First-principles data

tetragonal Y2CoAg (P4/mmm, tetragonal) / LDA+SOC (remark: doubtful) / magnetic moment: 0.04 μB per atom
trigonal neodymium oxysulfide (11-20) (P-3m1, trigonal), d_slab = 3.9 Å / r2SCAN / magnetic moment: 1.20 μB per atom
Cs2MoOF5, (100) slab, roughly 10 Å in thickness, a {110} face of the cubic parent, outermost fluorine substituted with chlorine / r2SCAN / magnetic moment: 0.11 μB per atom
wolframite-type iron vanadate (001), d_slab = 7.1 Å / HSE06 (remark: not the ground state) / magnetic moment: 0.83 μB per atom